Computed values

Formula  System  Method  Remark  Binding energy against the free atom (positive if bound) [eV]
single Mn adatom on clean NiSi(010) (Pnma setting with b as the shortest axis)  surface reactions not excluded  r2SCAN+rVV10  this method missed its lab check; it reacts with the surface, and a lower structure may well be missing; the thin slab distorts; the surface is metastable, as it has a lower form  3.93